{"compound": "AlPtTi", "space_group": "#194", "system": "+2.4% [11-20] uniaxial strain", "method": "PET-MAD-S 1.6 (machine-learned potential)", "frequency of the lowest Γ-point optical mode (negative values denote imaginary frequencies) [cm^-1]": 75.35}
{"compound": "CsI₃K₂", "space_group": "#164", "method": "r²SCAN", "average volume per atom [Å3/atom]": 49.0}
{"compound": "MgScZr2", "space_group": "Pmm2", "method": "r²SCAN", "electron-phonon coupling strength λ": 0.368, "electron mean free path at 300 K [nm]": 3.886}
{"compound": "Ba5SrZn2", "space_group": "I4/mmm", "method": "BEEF-vdW", "calculated E_gap [eV]": 0.00}
{"compound": "HfTaNb", "space_group": "I4mm", "method": "GGA-PBEsol", "formation energy from the elements [eV atom⁻¹]": 0.06}
{"compound": "CsLuO₂", "space_group": "#194", "method": "GGA-PBEsol", "remark": "without LO-TO splitting", "highest phonon wavenumber at q = 0 (without LO–TO splitting) [cm^-1]": 474}
{"compound": "ordered Mg₀.₁₂₅Cd₀.₂₅Zn₀.₆₂₅Se", "space_group": "#156", "method": "r²SCAN", "effective mass of electrons [m₀]": 0.13}
{"compound": "Y₂O₂Te (yttrium oxytelluride)", "space_group": "#164", "method": "LDA", "calculated E_gap [eV]": 0.45}
{"compound": "GePdZr", "space_group": "#187", "method": "HSE", "calculated E_gap [eV]": 0.00}
{"compound": "ordered In₀.₇₅Ga₀.₂₅", "space_group": "#221", "method": "HSE", "remark": "doubtful", "average Fermi velocity [10⁵ m/s]": 12.90}
{"compound": "Mo₂NbV", "space_group": "#225", "method": "MACE-MPA-0 (machine-learned potential)", "remark": "without LO-TO splitting", "highest phonon wavenumber at q = 0 (without LO–TO splitting) [cm^-1]": 235}
{"compound": "CsRbSrCaAs2", "space_group": "Pmm2", "method": "rev-vdW-DF2", "average volume per atom [Å3/atom]": 38.7}